Formula & Symmetry & Case & Method & Remark & Result \\
\hline
AlBNb$_4$ & P4/mcc, tetragonal & - & OFR2 & - & density of states within about 0.4 eV of the Fermi level 0.572 states/eV per atom \\
HfNiP$_2$ & P4/nmm, tetragonal & - & OFR2 & doubtful: the average over energy may be far from the value at the Fermi level itself, and can even change the other way & density of states within about 0.4 eV of the Fermi level 0.513 states/eV per atom \\
Co$_{12}$Mo$_2$TaW & P$\bar{6}$m2, hexagonal & - & MS1 & - & density of states within about 0.4 eV of the Fermi level 0.577 states/eV per atom; spin polarisation near the Fermi level 11.33 %; largest spin moment on one atom 0.863 μB \\
C$_3$GaNb$_4$ & P6$_3$/mmc, hexagonal & point defect $\mathrm{P_{C}}$ (site 1 of 2), 16.7% P & HSE06 hybrid DFT & - & density of states within about 0.4 eV of the Fermi level 0.309 states/eV per atom \\
Mg2ScTiRh2Pt2 & P-42m & - & HSE06 hybrid DFT & - & density of states within about 0.4 eV of the Fermi level 0.373 states/eV per atom \\
Fe2P-type GePt$_2$ & - & point defect $\mathrm{Pd_{Pt}}$ (10-fold site), 16.7% Pd & optPBE-vdW & doubtful & density of states within about 0.4 eV of the Fermi level 0.265 states/eV per atom \\
GaSb$_3$Zr$_2$ & P$\bar{4}$m2, tetragonal & point defect $\mathrm{Zn_{Ga}}$, 1 in 4 & rVV10 & - & density of states within about 0.4 eV of the Fermi level 0.463 states/eV per atom \\
IrNi$_7$Pt$_4$ & P$\bar{3}$m1, trigonal & point defect $\mathrm{Pd_{Ni}}$ (site 1 of 4), 3.57% Pd & MS0 & - & density of states within about 0.4 eV of the Fermi level 0.548 states/eV per atom; spin polarisation near the Fermi level -21.66 %; net spin moment of the cell 28.33 μB; largest spin moment on one atom 1.154 μB \\